DFT results

Compound  Space group  Theory  Enthalpy of formation [eV per atom]
Sr6YAl(BO3)6  R-3  r2SCAN meta-GGA  -3.15
Zr10NiSnSb4  I422  r2SCAN meta-GGA  -0.70
Ba3Tm4O9  R3  r2SCAN meta-GGA  -3.57
Hf2NbTc3  P4/mmm  vdW-DF3-opt2  -0.45
ScZrPb  P4/nmm  r2SCAN meta-GGA  -0.48
TlBS3  P21/c  r2SCAN meta-GGA  -0.45
CuIn2PSe2  I-4m2  r2SCAN meta-GGA  -0.50
lithiowodginite (LiTa3O8)  -  r2SCANh  -3.05
Ga2SiS  P-4m2  r2SCAN+rVV10  -0.30
BaZn2Sb2  Pnma  GGA-PBEsol  -0.54
InSb3S6  Cmc21  HSE06+D3  -0.30
Ho2Mo2C3  C2/m  r2SCAN meta-GGA  -0.48
RhAuSn2  P-3m1  r2SCAN meta-GGA  -0.34
YCu6O8I  Fm-3m  r2SCAN meta-GGA  -1.22
Cu3NbTe2S2  Cmm2  r2SCAN+rVV10  -0.51
Ti4C3S  P63/mmc  r2SCAN+rVV10  -1.23